## single Ge_Ru defect on a site 0.8 Å under the stepped (10-15) surface of Ru
r2SCAN+rVV10 on rescaled rev-vdW-DF2 geometries results
remark: the same calculation in rev-vdW-DF2 missed its lab check on pure metals
E_sub (Ge replacing Ru, solid Ge and Ru as references): -1.40 eV
segregation energy E_seg with respect to the same type of site at a depth of 3.9 Å (negative if this site is favoured): -1.54 eV

## the aqueous equilibrium [Pd(C6H5N3)(H2O)3]²⁺ ⇌ [Pd(C6H4N3)(H2O)3]⁺ + H⁺, ligand, in any protonation state: benzotriazole
r2SCAN-D4/SMD//B3LYP-D4 with 12 explicit outer waters results
remark: the same calculation in ωB97M-V/SMD missed its lab check; the method's mean absolute error on like measurements is 2.6 log units
−log K_a at 25 °C: 2.4

## sapphire (Al2O3), carbon interstitial defect, total magnetization (μB): 0 for q = 0, 1 for q = -1
DD-r2SCAN results
remark: a lower electronic state was found
ΔQ in the one-dimensional configuration coordinate diagram (0/-1): 2.07 amu^½ Å
peak atomic displacement for the 0/-1 charge-state pair: 0.25 Å

## gas-phase dissociative ionization e⁻ + GaBr3(NHMe2) → GaBr3 + HNMe2⁺ + 2 e⁻
r2SCAN-D4//ωB97X-D3(BJ) results
remark: not checked against measurements
thermodynamic threshold energy at 0 K: 9.47 eV

## oxygen vacancy in amorphous In–Zn–O (In:Zn = 1:1), realization no. 3 of the 162-atom cell, electron chemical potential at the CBM, atomic reference ½O2
DD-PBE0 results
remark: a learned potential made the glass; not checked against measurements
ΔE_f(min) + ΔE_m(long-range) for charge state +2: 2.84 eV

## AlMe2Cl adsorbed on TiN(111), with a full layer of NH in the places of the next N, molecular adsorption, coverage 1.08 nm⁻²
RPA@PBEsol//r2SCAN+rVV10 results
remark: not checked against measurements; an idealized termination; counts from the monomer, though the vapour can be largely dimers; a bond of the surface opens
electronic adsorption energy ΔE_ads, exothermic negative: -1.24 eV

## gas-phase dissociative electron attachment e⁻ + SiI(OMe) → Si(OMe) + I⁻
B2GP-PLYP-D3(BJ)//ωB97X-D3(BJ) results
remark: not checked against measurements
thermodynamic threshold energy at 0 K: 0.23 eV

## Be + Hg system (two neutral atoms in free space), lowest state identified, spin-unrestricted SCF
scalar-relativistic r2SCAN results
⟨S²⟩ at 0.15 Å: 2.01
⟨S²⟩ at 0.2 Å: 2.01
⟨S²⟩ at 0.25 Å: 2.01
⟨S²⟩ at 0.3 Å: 2.01
⟨S²⟩ at 0.35 Å: 2.01
⟨S²⟩ at 0.4 Å: 2.01

## bare Cu(111), reaction MoO2Cl* → MoO2* + Cl* (further dissociation; following MoO2Cl2 → MoO2Cl* + Cl*; the grafted Mo is bonded to three Cu of the surface), 0.88 nm² cell
r2SCAN+rVV10 results
transition-state interatomic distance of the Mo–Cl bond broken in the reaction: 3.31 Å
lower bound on ν‡ (imaginary mode, absolute value): 67 1/cm

## Si-Si scission by OH⁻(aq) (Si model cluster: SiH2(OH)-Si(OH)3), 3 added explicit waters, c(etchant) = 1 mol/L, along the associative path
PBE0-D3(BJ)/SMD//B3LYP-D4 results
remark: this method missed its lab check
free energy of the pre-reaction complex with respect to the isolated reactants at 25 °C: -21.7 kJ mol⁻¹
ΔG‡(TS1) relative to separated reactants (Si–O formation + 2 H transfers, 25 °C): 11.0 kJ mol⁻¹
ΔG(INT1, adduct) at 25 °C relative to separated reactants: 5.0 kJ mol⁻¹
Gibbs energy change from the separated reactants to transition state 2 (Si–Si bond scission) at 25 °C: 40.7 kJ mol⁻¹
relative free energy of the bond-cleaved second intermediate bearing a new group on its center (25 °C, sum of isolated reactants set to zero): 10.2 kJ mol⁻¹
TS3 free energy referenced to the free reactants (H transfer, 25 °C): 9.7 kJ mol⁻¹

## gas-phase ion-pair formation e⁻ + ZnMeF → ZnMe⁺ + F⁻ + e⁻
PBE0-D3(BJ)//ωB97X-D3(BJ) results
remark: not checked against measurements
thermodynamic threshold energy at 0 K: 9.44 eV

## amorphous indium gallium zinc oxide (In:Ga:Zn = 4:1:1 in atomic ratio) with interstitial hydrogen, charge -1, H bonded to an O whose In neighbours lie at 2.15 and 2.16 Å, next O at 2.15 Å from the H
r2SCAN results
remark: a learned potential made the glass; this method's wavenumbers just missed their lab check
harmonic O–H bond-stretching wavenumber: 3522 1/cm
R_O-H: 0.978 Å
Q_B(H): 0.61 e

## interstitial hydrogen near the interface of SiO2 with Si0.75Ge0.25(110) pseudomorphically strained to Si, in Si0.75Ge0.25, 0.1 Å from interface 2, bonds to 2 Si in charge state +1, to 1 Si in charge state -1
HSE06 results
remark: one site in one model; a metastable level; this method missed its lab check; includes rebonding
vertical transition level relative to the valence band maximum of Si0.75Ge0.25, q = -1 → 0: -0.05 eV
reorganization energy in the final charge state, q = -1 → 0: 0.30 eV
ΔQ = (Σ m_i ΔR_i²)^½ between charge states 0 and -1: 3.7 amu^½ Å

## TiSi (space group Pnma, no. 62), fluorine interstitial defect, F2 partial pressure of 1 bar, provided no compound precipitates
PBEsol on rescaled r2SCAN geometries results
remark: not checked against measurements
common logarithm of the equilibrium F-to-host atom ratio in solid solution at 800 °C: -2.8

## interstitial F at the Σ5 (210)[001] symmetric tilt grain boundary in CsCl-type NiAl, one solute atom per 0.73 nm²
PBEsol results
remark: not checked against measurements
solute-induced change in the work of separation per solute atom in the Rice-Wang model, lowest-energy site on either fracture surface (negative = embrittling): -2.73 eV

## adlayer of cod on Al-terminated θ-CuAl2(001), 1.46 nm² cell, cod: 1,5-cyclooctadiene
rev-vdW-DF2 results
remark: the surface itself rearranges; a forced packing, past saturation
eΦ at an adsorbate coverage of 4.1 per nm²: 4.22 eV
average Bader charge per adsorbate at a coverage of 4.1 nm⁻²: -1.27 e
eΦ at an adsorbate coverage of 4.8 per nm²: 4.10 eV
average Bader charge per adsorbate at a coverage of 4.8 nm⁻²: -1.31 e

## amorphous InGaZnO4 (a-InGaZnO4), O atom (bonded to 1 In, 2 Ga and 1 Zn; 3.14 Å from the defect) at an O vacancy holding one H (charge +1; as H on metal; the missing O was bonded to 1 In, 1 Ga and 2 Zn; nearest metals Ga at 2.0 Å, Zn at 2.2 Å, Zn at 2.4 Å, In at 3.0 Å and Ga at 3.1 Å)
r2SCAN results
remark: such values missed their lab check; a learned potential made the glass; the sign means little, as η is near 1
¹⁷O quadrupole coupling constant (C_Q): -2.00 MHz
η_Q: 0.97

## tetragonal polymorph of ZrO2 (P42/nmc) with 6.25% of its cations replaced by Y, one cation plane normal to the polar phase's b axis being filled before the adjacent one is started, and 1.56% of its O sites left vacant to balance the charge, no external stress, supercell composition Zr30Y2O63
LDA results
remark: the same calculation in r2SCAN+rVV10 missed its lab check
direction-averaged clamped-strain static permittivity: 36.8
minimum principal static dielectric constant (clamped, constant strain): 22.9
middle eigenvalue of the static dielectric tensor at fixed strain: 43.1
maximum principal value of the clamped static dielectric tensor (constant strain): 44.5

## clean Si(001)-(2×1) with rebonded SB steps, reaction SiH3CH3(g) → SiH2CH3* + H* (dissociative adsorption) at two neighbouring rebonded atoms at a step's foot (bare Si and bare Si), periodic surface cell, 4.73 nm²
transition-state theory on HSE06-D3(BJ)//r2SCAN+rVV10 results
remark: r2SCAN+rVV10 missed its lab check on barriers; other bonds change too; the steps were kept buckled, though a level form with spins is lower in some methods
log₁₀ of the first-order rate constant for reaction from the adsorbed state, in s⁻¹, at 400 °C: 10.0
log₁₀ of the first-order rate constant for reaction from the adsorbed state, in s⁻¹, at 600 °C: 10.6
log₁₀ of the first-order rate constant for reaction from the adsorbed state, in s⁻¹, at 800 °C: 10.9
log₁₀ of the first-order rate constant for reaction from the adsorbed state, in s⁻¹, at 1000 °C: 11.2

## gas-phase dissociation SiCl(OMe)⁺ → Si(OMe) + Cl⁺
ωB97M-V//ωB97X-D3(BJ) results
remark: not checked against measurements
dissociation energy (T = 0 K): 8.58 eV

## HF* → F* + H* on F-precovered Mo(110) (10.7 F atoms/nm²), cell cross-section 1.12 nm^2
optB88-vdW//rev-vdW-DF2 results
remark: the same calculation in rev-vdW-DF2 missed its lab check on clean surfaces' barriers; the layer has a lower arrangement that the search missed; the layer rearranges into a higher form than its reference, and a lower one may exist
transition-state destabilisation relative to the clean surface, both energies referenced to the gas (positive = less stable): 0.19 eV

## gaseous Ru(Me-amd)2(CO)2⁻, doublet, anion of: dicarbonylbis(N,N'-dimethylacetamidinato)ruthenium
ωB97X-D3(BJ) results
net atomic charge of ruthenium in the Hirshfeld scheme: 0.37 e
Hirshfeld charge on each N,N'-dimethylacetamidinato ligand: -0.47 e
sum of the C and O Hirshfeld charges in each carbonyl ligand: -0.22 e
Hirshfeld N_α − N_β for the Ru atom: 0.86
Hirshfeld spin population on each N,N'-dimethylacetamidinato ligand: 0.08
Hirshfeld spin population per carbonyl ligand: -0.02

## amorphous SiO2 with 4.1 OH per nm², reaction [C11H19O2]* + HfCl4 → Cl* + [C11H19O2]HfCl3 at a full inhibitor layer of 2,2,6,6-tetramethyl-3,5-heptanedione (enol) (bound by Hthd + OH* → C11H19O2* + H2O; 1.4 per nm²), 1.45 nm² cell
rev-vdW-DF2//r2SCAN+rVV10 results
remark: not checked against measurements; an unconfirmed saddle; one patch of a glass that a learned potential made; the reference layer relaxed to a lower form; the slab has a lower form
apparent activation energy relative to the separated reactants: 1.45 eV
activation barrier relative to the adsorbed state: 2.27 eV

## Ruddlesden-Popper Sr3Hf2O7 (space group Cmc21, no. 36)
LDA results
remark: this method missed its lab check
calculated E_gap: 4.17 eV